DFT results

Formula; Case; Theory; Remark; Result
the reaction CHCHCHCHC* → CHCCHCHC* + H* on Al-terminated θ-CuAl2(001); -; harmonic transition-state theory on rev-vdW-DF2; this method missed its lab check on barriers; "log10 k_fwd (s⁻¹) at 200 °C 7.7; log10 k_fwd (s⁻¹) at 300 °C 8.7; log10 k_fwd (s⁻¹) at 400 °C 9.4; log10 of the reverse reaction rate per site in s⁻¹ at unit coverages and 300 °C 6.4"
the reaction SiBrCl* → SiCl* + Br* on Si-terminated tetragonal WSi2(112); -; harmonic transition-state theory on RPBE//rev-vdW-DF2; -; "log10 k_fwd (s⁻¹) at 200 °C 10.4; log10 k_fwd (s⁻¹) at 300 °C 10.7; log10 k_fwd (s⁻¹) at 400 °C 11.0; log10 of the reverse reaction rate per site in s⁻¹ at unit coverages and 300 °C 7.1"
Mo(HF)(NH)F adsorbed on Mo/N-terminated β-Mo2N(001); -; optB88-vdW//rev-vdW-DF2; "the same calculation in rev-vdW-DF2 missed its lab check; some starts fell apart, so it may be short-lived"; formation energy referenced to solid Mo and gas-phase HF, NH3 and H2 -2.07 eV
electron-attachment-induced cleavage of vapor-phase ZrH2Cl into neutral ZrHCl and the atomic hydrogen anion; -; r²SCAN-D4//ωB97X-D3(BJ); "not checked against measurements; a structure keeps a stray imaginary mode"; thermochemical threshold E_th(0 K) 2.32 eV
neutral Na atom interacting with a neutral Kr atom in vacuum; lowest electronic state found, the interaction energy over the bare nuclei's repulsion; scalar-relativistic r²SCAN; not checked against measurements; "screening function of the repulsive pair potential at 3 Å 6.44e-05; screening function of the repulsive pair potential at 3.25 Å 3.95e-05; screening function of the repulsive pair potential at 3.5 Å 2.32e-05"
a 2-atom Ta cluster on bare monoclinic HfO2(-111); lowest form found, unreacted with the surface; HSE06+D3(BJ)//r²SCAN+rVV10; "the same calculation in r2SCAN+rVV10 missed its lab check; rests on an intact structure that is metastable against reacting with the surface"; "cluster binding energy per atom vs. separated adatoms on the surface (positive = bound) 1.28 eV; energy to remove one atom from the cluster as an isolated adatom 2.55 eV; cohesive energy per atom of the adsorbed cluster, including its bonding to the surface, vs. free atoms (positive = bound) 4.65 eV"
gas-phase dissociation HfH(iPr)3 → Hf(iPr)3 + H; -; B2GP-PLYP-D3(BJ)//ωB97X-D3(BJ); not checked against measurements; D_0 3.54 eV
the gas-phase dissociative ionization e⁻ + ZrO(OH)2 → ZrO(OH) + OH⁺ + 2 e⁻; -; B2GP-PLYP-D3(BJ)//ωB97X-D3(BJ); not checked against measurements; thermochemical threshold E_th(0 K) 18.15 eV
AlF adsorbed on Al/Rh-terminated RhAl(110); 1.01 nm² cell; rev-vdW-DF2; "the surface itself rearranges; at best metastable in rev-vdW-DF2"; work function for an areal density of 13.8 adsorbates per nm² 4.82 eV
bare NiO(100); "etch step *OH + *OH → *O + H2O(g) (H2O forming from OH and a neighbouring OH; once the site has reacted with 2 HCl), 1.38 nm² cell"; r²SCAN+rVV10; "not checked against measurements; no Hubbard U"; desorption energy of the volatile product 0.04 eV
neutral Te atom interacting with a neutral Xe atom in vacuum; lowest electronic state found, relative to the separate atoms; scalar-relativistic PBE0; not checked against measurements; "interaction energy ΔE_int at 2.4 Å 1.749 eV; interaction energy ΔE_int at 2.6 Å 0.970 eV; interaction energy ΔE_int at 2.8 Å 0.762 eV; interaction energy ΔE_int at 3 Å 0.454 eV; interaction energy ΔE_int at 3.25 Å 0.174 eV; interaction energy ΔE_int at 3.5 Å 0.056 eV"
decomposition of adsorbed CCCCC to adsorbed CCCC and adsorbed atomic carbon on Al/Sc-terminated Al3Sc(111); -; harmonic transition-state theory on RPBE//rev-vdW-DF2; an adsorbed atom has sunk below the surface; log10 of the reverse reaction rate per site in s⁻¹ at unit coverages and 300 °C 0.5